Simulation summary

Crystal, System, Theory, Remark, Result
a-HfO2 (6.7 OH/nm²), "C atom (bonded to 3 H and C) of intact adsorbed EtSH, coverage 0.84 per nm²", r2SCAN ΔSCF on r2SCAN+rVV10 geometries, "its lab check passed, but had no case like this; one small patch, and a learned potential made the glass", "C 1s BE (vs. E_vac of the adsorbate-free surface, one-point calibration to experiment) 289.74 eV"
"silanol-terminated SiO2 (α-cristobalite, (101) face) with 4.9 single ≡Si–OH sites per nm²", "C atom (in C9H23HfN2O; bonded to 2 H, N and C; one of 2 alike) of the adsorbed product of the step O-Hf(NEtMe)3* + iPrOH → O-Hf(NEtMe)2(OiPr)* + HNEtMe (earlier: Hf(NEtMe)4 binds at O-H and loses NEtMe as HNEtMe), coverage 0.61 per nm²", HSE06 ΔSCF on r2SCAN+rVV10 geometries, "its lab check passed, but had no case like this; the product may have lower forms", "C 1s BE (vs. E_vac of the adsorbate-free surface, one-point calibration to experiment) 290.62 eV"
clean (0001) surface of ruthenium, "C atom (bonded to 3 H and C; one of 2 alike) of intact adsorbed 3-hexyne, coverage 0.99 per nm²", RPBE ΔSCF on r2SCAN+rVV10 geometries, "its lab check passed, but had no case like this", C 1s XPS peak position on a Fermi-referenced binding-energy scale calibrated with one measured line 284.43 eV